DFT results

CaOF (C2/m), under biaxial strain of +3.6% in the (001) plane / PBEsol+D3(BJ)-ATM / average electron effective mass: 1.29 m₀
Ag7Pt (Fm-3m) / r2SCAN meta-GGA / computed band gap: 0.0 eV
V4Mn (I4/m) / r2SCAN meta-GGA / D_calc: 6.837 g cm⁻³ / nearest-neighbor distance averaged over all atoms: 2.486 angstrom / a: 6.593 angstrom / c lattice constant: 2.892 angstrom / average distance from the V site to its 14 nearest neighbors: 2.710 angstrom
CrCs4GeBr12 (R-3m), +3% [0001] uniaxial strain, lateral dimensions fixed / DFT (PBEsol) / net spin moment: 0.1 Bohr magnetons per atom
Al2Rh5U (I4/mmm) / MACE-MPA-0 (machine-learned potential) / elastic tensor component C44: 80.86 GPa / ν_VRH: 0.330 / polycrystalline longitudinal sound velocity: 5.259 km/s / transverse wave speed cT in a polycrystalline solid: 2.648 km/s / elastic Debye temperature θD: 358.9 K
Ba3CdO4 (Cmmm) / DFT-LDA / average electron effective mass: 0.32 m₀
CdAt2 (I-42d) / r2SCAN+rVV10 / harmonic mean of the directional hole effective masses: 0.598 m₀
InGaMgO4 (R3m), -0.8% biaxial strain in the (0001) plane / DFT-LDA (remark: doubtful) / harmonic mean of the directional hole effective masses: 2.696 m₀